Calculated properties

With r²SCAN on HSE06 geometries, we obtain for La_Zr-La_Zr in zircon-type ZrSiO₄ (charge +2, spin 2, about C2 symmetry, nucleus: O with 1 Si at 1.65 Å and 2 Zr at 2.20 to 2.30 Å, 2.3 Å from the atom with the most spin, mean of 2 alike) (remark: the defect's images may have set the spin's place) a quadrupolar coupling constant χ of oxygen-17 of 3.29 MHz and an integrated spin magnetization in the atom's Voronoi volume of 0.284 electrons.